First-principles data

Ba2FeNbO6 [P4/mmm, no. 123]
functional: WC
remark: not the ground state
average DOS within approximately ±0.4 eV of the Fermi level: 0.210 states/eV per atom
near-E_F spin polarization: -39.91 %
maximum spin magnetic moment on a single atom: 3.614 Bohr magnetons

HfNbCN [P3m1, no. 156], neutral niobium vacancy defect (Vac_Nb), calculated in a cell of 36 atoms
functional: WC
average DOS within approximately ±0.4 eV of the Fermi level: 0.239 states/eV per atom

cubic perovskite BaRuO3 [Pm-3m, no. 221], lead substituting for barium (Pb_Ba), substituted fraction x = 1/7
functional: r²SCAN
average DOS within approximately ±0.4 eV of the Fermi level: 0.299 states/eV per atom
near-E_F spin polarization: -42.93 %
total magnetic moment per cell: 14.68 Bohr magnetons
maximum spin magnetic moment on a single atom: 1.149 Bohr magnetons

TaNSe [P2_1/c, no. 14]
functional: GGA-PBEsol
average DOS within approximately ±0.4 eV of the Fermi level: 0.143 states/eV per atom

SrLaCuO4 [I4mm, no. 107], neutral lanthanum vacancy defect (Vac_La), calculated in a cell of 35 atoms
functional: r2SCAN+D4
average DOS within approximately ±0.4 eV of the Fermi level: 0.228 states/eV per atom

TiPtSe4 [P-3m1, no. 164], antimony substituting for titanium (Sb_Ti), substituted fraction x = 1/4
functional: PBE+D3(BJ)
average DOS within approximately ±0.4 eV of the Fermi level: 0.247 states/eV per atom

Fe3Co2Pt [P2/m, no. 10]
functional: r²SCAN
average DOS within approximately ±0.4 eV of the Fermi level: 0.620 states/eV per atom
near-E_F spin polarization: -58.40 %
maximum spin magnetic moment on a single atom: 3.167 Bohr magnetons

A15 Nb3In
functional: GGA-PBEsol
average DOS within approximately ±0.4 eV of the Fermi level: 1.327 states/eV per atom
highest Γ-point phonon frequency of the simulation cell: 200.4 cm^-1

W2MoSi6 [Immm]
functional: GGA-PBE
average DOS within approximately ±0.4 eV of the Fermi level: 0.135 states/eV per atom

Si6C5Ge [P1], N substituting for C (site 3 of 5), 1 in 10
functional: rVV10
average DOS within approximately ±0.4 eV of the Fermi level: 0.123 states/eV per atom

NiP3 [Im-3, no. 204]
functional: GGA-PBEsol
average DOS within approximately ±0.4 eV of the Fermi level: 0.408 states/eV per atom

Pd [Fm-3m], Pt substituting for Pd, 1 in 27
functional: r²SCAN
remark: doubtful
average DOS within approximately ±0.4 eV of the Fermi level: 1.530 states/eV per atom

LiNiP2O7 [C2]
functional: r²SCAN
average DOS within approximately ±0.4 eV of the Fermi level: 0.237 states/eV per atom
near-E_F spin polarization: 19.51 %
maximum spin magnetic moment on a single atom: 0.980 Bohr magnetons

SrSnP [P4/nmm, no. 129], antimony substituting for tin (Sb_Sn), 12.5% Sb doping
functional: LAK
average DOS within approximately ±0.4 eV of the Fermi level: 0.239 states/eV per atom

W3MoS4Te4 [Pm, no. 6], neutral hydrogen in an interstitial position (H_i), calculated in a cell of 24 atoms
functional: LDA
average DOS within approximately ±0.4 eV of the Fermi level: 0.301 states/eV per atom

Mo2GaC MAX phase [P63/mmc], neutral Ga vacancy, 32-atom cell
functional: LDA
average DOS within approximately ±0.4 eV of the Fermi level: 0.579 states/eV per atom

PbSiGe2 [Pmn2_1, no. 31], neutral lead antisite on the silicon site (Pb_Si), calculated in a cell of 32 atoms
functional: r²SCAN
average DOS within approximately ±0.4 eV of the Fermi level: 0.087 states/eV per atom

BiMoN3, carbon substituting for nitrogen (C_N) (1-fold site) in a sheet, 6.67% C doping
functional: GGA-PBEsol
remark: doubtful
average DOS within approximately ±0.4 eV of the Fermi level: 0.393 states/eV per atom

RuNbO4 [Cmmm, no. 65]
functional: PBE+U
average DOS within approximately ±0.4 eV of the Fermi level: 0.639 states/eV per atom
near-E_F spin polarization: -3.97 %
maximum spin magnetic moment on a single atom: 0.067 Bohr magnetons

TaMoSe4 [P-6m2, no. 187], neutral selenium vacancy defect (Vac_Se) (next to 3 Ta), calculated in a cell of 24 atoms
functional: SCAN
remark: doubtful: the average over energy may be far from the value at the Fermi level itself, and can even change the other way
average DOS within approximately ±0.4 eV of the Fermi level: 0.308 states/eV per atom

Zr4CN3 [R-3m]
functional: GGA-PBEsol
average DOS within approximately ±0.4 eV of the Fermi level: 0.290 states/eV per atom

MoAs [P63/mmc], W substituting for Mo (site 2 of 2), 1 in 16
functional: r2SCAN+SOC
average DOS within approximately ±0.4 eV of the Fermi level: 0.452 states/eV per atom

Pt6LiPd3 [Pm, no. 6]
functional: LAK
average DOS within approximately ±0.4 eV of the Fermi level: 1.087 states/eV per atom

CuPt-ordered Ga2AsSb [R3m], Se substituting for As, 1 in 7
functional: PBE+D3(BJ)
average DOS within approximately ±0.4 eV of the Fermi level: 0.115 states/eV per atom

V5B2Si T2 phase, chlorine substituting for boron (Cl_B), 25% Cl doping
functional: LDA
average DOS within approximately ±0.4 eV of the Fermi level: 0.538 states/eV per atom

Ti4Ga3Al [Pmmm, no. 47]
functional: GGA-PBEsol
average DOS within approximately ±0.4 eV of the Fermi level: 0.762 states/eV per atom

NaLiHg [P-6m2, no. 187], copper substituting for lithium (Cu_Li), substituted fraction x = 1/12
functional: GGA-PBEsol
average DOS within approximately ±0.4 eV of the Fermi level: 0.464 states/eV per atom

HfWO4 [Pmn2_1, no. 31]
functional: GGA-PBE
average DOS within approximately ±0.4 eV of the Fermi level: 0.355 states/eV per atom

fluorite-type Al2Cu, germanium substituting for aluminum (Ge_Al), 6.25% Ge doping
functional: GGA-PBEsol
average DOS within approximately ±0.4 eV of the Fermi level: 0.283 states/eV per atom

TaWCN [Pmm2, no. 25], silicon substituting for carbon (Si_C) (next to 2 Ta and 4 W), 25% Si doping
functional: r2SCAN+rVV10
average DOS within approximately ±0.4 eV of the Fermi level: 0.135 states/eV per atom

Mg4P2Se [P4/mmm, no. 123], neutral phosphorus vacancy defect (Vac_P), calculated in a cell of 28 atoms
functional: PBE+D3(BJ)
average DOS within approximately ±0.4 eV of the Fermi level: 0.230 states/eV per atom

WMoAl10 [P312, no. 149], neutral aluminum vacancy defect (Vac_Al) (site 5 of 5), calculated in a cell of 36 atoms
functional: MS2
remark: doubtful: the average over energy may be far from the value at the Fermi level itself, and can even change the other way
average DOS within approximately ±0.4 eV of the Fermi level: 0.259 states/eV per atom